When S at the O site near the interface of a-HfO2 on ML MoS2 (1.4 Å into the amorphous HfO2 from interface 2, at a site bonded to 3 Hf) is calculated with TASK (remark: one site in one model; a metastable level in HSE06; the glass itself may hold the carrier; a nearby site is lower; a lower state of another sort isn't counted; includes a wider rearrangement of the stack; the same calculation in HSE06 missed its lab check), the +3/+2 transition energy above the valence-band top of single-layer MoS2 is 0.19 eV.
We ran TASK on an O vacancy near the interface of an amorphous SiO2 layer on a MoS2 monolayer (1.8 Å into the amorphous SiO2 from interface 1) (remark: one site in one model; one charge is only metastable; includes a wider rearrangement of the stack; the same calculation in HSE06 missed its lab check) and found that its +2/0 transition energy above the valence-band top of single-layer MoS2 is -0.46 eV and its +1/0 transition energy above the valence-band top of single-layer MoS2 is -1.06 eV.